Simulation summary

Crystal & Symmetry & System & Theory & Vacuum work function [eV] \\
\hline
Al8Ge (110) & I4/mmm & 3 Al termination above 3 Al & r2SCAN meta-GGA & 4.37 \\
PdMgSr (001) & Pnma & Sr termination above Pd & r2SCAN meta-GGA & 2.52 \\
Zn2CaBaGe2 (10-11) & P-3m1 & Ca termination above Zn & r2SCAN meta-GGA & 2.63 \\
ThCr2Si2-type Co2LaSi2 (001) & - & a half layer of La termination above Si & r2SCAN meta-GGA & 1.76 \\
InTiNi2 (111) & Fm-3m & Ti termination above Ni & r2SCAN meta-GGA & 3.13 \\
RhMg4La (101) & Pmma & La termination above Mg & r2SCAN meta-GGA & 3.03 \\
Au6ScY (010) & Pmm2 & a half layer of ScAu termination above 2 Au & r2SCAN meta-GGA & 3.99 \\
TbPd2Si2 & I4/mmm & (001) surface, ending in half a plane of Tb over Si & r2SCAN meta-GGA & 2.86 \\
Ga2Fe6B (11-20) & P-62m & 2 Fe termination above Ga2B & r2SCAN meta-GGA & 4.06 \\
Bi2MnEr6 (10-10) & P-62m & Er termination above Bi & r²SCAN+rVV10 & 3.42 \\
Ag4La3Si4 (100) & Immm & Ag4La3Si4 termination above Ag4La3Si4 & r2SCAN meta-GGA & 3.67 \\
L21 AlMnCu2 (100) & - & a half layer of Cu termination above MnAl & r2SCAN meta-GGA & 4.42 \\